Computed values

* hexagonal ZnTi₃N₂ (space group P6₃/mmc, hexagonal): DFT-PBEsol V/N 11.6 Å³ per atom
* tetragonal PtLaZn (space group P4/nmm, tetragonal): r2SCAN+SOC V/N 21.9 Å³ per atom
* tetragonal GaCuBaGe₂ (space group I4̄m2, tetragonal): DFT-PBEsol V/N 20.5 Å³ per atom
* Ni2HfGe2 (space group I4/mmm): AM05 V/N 14.3 Å³ per atom